First-principles data

crystal & case & theory & remark & result \\
\hline
a-In-Ga-O (cation ratio In:Ga = 1:5) & Ga atom (bonded to 4 O and 1 H; to 5 O without the defect; 1.88 Å from the defect) at an O vacancy holding one H (charge +1; as H on metal; the missing O was bonded to 4 Ga; nearest metals Ga at 1.9 Å, Ga at 2.1 Å, Ga at 2.5 Å, Ga at 2.7 Å and Ga at 3.0 Å) & LAK on r2SCAN geometries & such values missed their lab check; a learned potential made the glass; the structure isn't a minimum in HSE06; includes a lasting rearrangement of the glass; the sign means little, as η is near 1 & quadrupole coupling C_Q of ⁷¹Ga 10.6 MHz \\
amorphous InGaZnO_x (In/Ga/Zn molar ratio 2/3/1) & Ga atom (bonded to 4 O; 3.43 Å from the defect) at an O vacancy (charge 0; the missing O was bonded to 1 In, 2 Ga and 1 Zn; nearest metals In at 1.6 Å, Ga at 1.7 Å, Ga at 2.3 Å, Zn at 2.8 Å and Ga at 3.4 Å) & HSE06 on r2SCAN geometries & such values missed their lab check; a learned potential made the glass & quadrupole coupling C_Q of ⁷¹Ga 18.0 MHz \\
amorphous Ga-Zn oxide (Ga:Zn = 2:1) & Ga atom (neighbours O at 1.83, 1.83 and 1.86 Å; H at 1.63 Å; nearest metal Zn at 3.07 Å; 1.63 Å from the defect) at interstitial H (charge -1; as H on metal; nearest metals Ga at 1.6 Å, Zn at 1.8 Å, Ga at 3.0 Å, Ga at 3.1 Å and Ga at 3.2 Å) & DFT-r2SCAN & such values missed their lab check; a learned potential made the glass; usually not the lowest form at this charge; includes a lasting rearrangement of the glass & quadrupole coupling C_Q of ⁷¹Ga 10.8 MHz; field-gradient asymmetry η 0.79 \\
amorphous InGaZnO_x (In/Ga/Zn molar ratio 1/4/1) & Ga atom (bonded to 4 O; 2.85 Å from the defect) at interstitial H (charge +1; as a hydroxyl; nearest metals Ga at 2.4 Å, In at 2.8 Å, Ga at 2.8 Å, Ga at 3.0 Å and In at 3.1 Å) & DFT-r2SCAN & such values missed their lab check; a learned potential made the glass; the sign means little, as η is near 1 & quadrupole coupling C_Q of ⁷¹Ga 9.2 MHz; field-gradient asymmetry η 0.93 \\
a-In-Ga-O (cation ratio In:Ga = 1:2) & Ga atom (neighbours O at 1.81, 1.83, 1.83 and 1.85 Å; nearest metal Ga at 2.99 Å; 2.44 Å from the defect) at interstitial H (charge +1; as a hydroxyl; nearest metals Ga at 2.4 Å, In at 2.6 Å, In at 2.7 Å, In at 3.0 Å and Ga at 3.1 Å) & LAK on r2SCAN geometries & such values missed their lab check; a learned potential made the glass & quadrupole coupling C_Q of ⁷¹Ga -14.8 MHz; field-gradient asymmetry η 0.53 \\
amorphous Ga$_{2}$O$_{3}$ & Ga atom (bonded to 5 O at 1.81 to 2.18 Å), defect-free, quenched sample 8 & LAK on r2SCAN geometries & such values missed their lab check; a learned potential made the glass & quadrupole coupling C_Q of ⁷¹Ga -13.4 MHz \\
a-Ga-Zn-O (cation ratio Ga:Zn = 1:1) & Ga atom (with a share of the trapped electrons; neighbours O at 1.87, 1.92 and 1.93 Å; nearest metal Ga at 2.64 Å; 1.58 Å from the defect) at an O vacancy (charge 0; the missing O was bonded to 3 Ga; nearest metals Ga at 1.6 Å, Ga at 1.7 Å, Ga at 2.4 Å, Zn at 3.0 Å and Zn at 3.4 Å) & LAK on r2SCAN geometries & such values missed their lab check; a learned potential made the glass & quadrupole coupling C_Q of ⁷¹Ga -14.9 MHz; field-gradient asymmetry η 0.59 \\
amorphous InGaZnO_x (In/Ga/Zn molar ratio 1/2/1) & Ga atom (with a share of the trapped electrons; neighbours O at 1.93, 1.94, 1.97 and 2.06 Å; nearest metal In at 2.72 Å; 1.79 Å from the defect) at an O vacancy with one H 3.3 Å away (charge -1; as H on metal; the missing O was bonded to 2 Ga and 1 Zn; the metals nearest to the vacant site are In at 1.5 Å, Ga at 1.8 Å, Zn at 2.1 Å, In at 3.2 Å and Ga at 3.3 Å) & HSE06 on r2SCAN geometries & such values missed their lab check; a learned potential made the glass; metals trap two of the electrons, and in HSE06 such forms are almost never as stable as charge +1 & quadrupole coupling C_Q of ⁷¹Ga 6.7 MHz; field-gradient asymmetry η 0.74 \\
a-In-Ga-O (cation ratio In:Ga = 2:1) & Ga atom (bonded to 5 O; 3.47 Å from the defect) at an O vacancy (charge 0; the missing O was bonded to 2 In and 1 Ga; nearest metals Ga at 1.6 Å, In at 2.0 Å, In at 2.6 Å, In at 3.1 Å and In at 3.4 Å) & DFT-r2SCAN & such values missed their lab check; a learned potential made the glass & quadrupole coupling C_Q of ⁷¹Ga -10.0 MHz; field-gradient asymmetry η 0.72 \\
amorphous Ga-Zn oxide (Ga:Zn = 5:1) & Ga atom (bonded to 4 O; 2.02 Å from the defect) at an O vacancy (charge +2; the missing O was bonded to 3 Ga; nearest metals Ga at 1.5 Å, Ga at 2.0 Å, Ga at 2.8 Å, Ga at 3.0 Å and Ga at 3.4 Å) & LAK on r2SCAN geometries & such values missed their lab check; a learned potential made the glass & quadrupole coupling C_Q of ⁷¹Ga 24.2 MHz \\
a-In-Ga-O (cation ratio In:Ga = 1:1) & Ga atom (neighbours O at 1.85, 1.86, 1.86, 2.04 and 2.15 Å; nearest metal Ga at 2.94 Å; 2.53 Å from the defect) at interstitial H (charge +1; as a hydroxyl; nearest metals Ga at 2.5 Å, In at 2.6 Å, In at 2.9 Å, Ga at 3.1 Å and Ga at 3.2 Å) & LAK on r2SCAN geometries & such values missed their lab check; a learned potential made the glass & quadrupole coupling C_Q of ⁷¹Ga 23.8 MHz; field-gradient asymmetry η 0.73 \\
amorphous InGaZnO4 & Ga atom (bonded to 4 O; 3.89 Å from the defect) at an O vacancy with one H 4.1 Å away (charge -1; as H on metal; the missing O was bonded to 2 Ga and 1 Zn; the metals nearest to the vacant site are In at 2.0 Å, In at 2.1 Å, In at 2.4 Å, Ga at 2.8 Å and Ga at 3.5 Å) & DFT-r2SCAN & such values missed their lab check; a learned potential made the glass; it may ionize in a larger cell; metals trap two of the electrons, and in HSE06 such forms are almost never as stable as charge +1 & quadrupole coupling C_Q of ⁷¹Ga -25.9 MHz; field-gradient asymmetry η 0.11 \\
a-Ga-Zn-O (cation ratio Ga:Zn = 1:2) & Ga atom (bonded to 4 O; 2.52 Å from the defect) at interstitial H (charge -1; as a hydroxyl; nearest metals Zn at 2.4 Å, Zn at 2.4 Å, Ga at 2.5 Å, Zn at 2.9 Å and Zn at 3.1 Å) & HSE06 on r2SCAN geometries & such values missed their lab check; a learned potential made the glass; metals trap two of the electrons, and in HSE06 such forms are almost never as stable as charge +1; includes a lasting rearrangement of the glass & quadrupole coupling C_Q of ⁷¹Ga -11.5 MHz \\